Compound & Symmetry & Theory & a [Å] & b [Å] & c [Å] & Crystallographic density D$_{x}$ [g/cm^3] & avg. NN distance r$_{NN}$ [Å] & Angle between the a and c axes of the conventional cell [degrees] \\
\hline
GeN$_{4}$SiZn$_{2}$ & Pc & DFT-PBE & 5.159 & 6.404 & 5.388 & 5.365 & 1.860 & 90.01 \\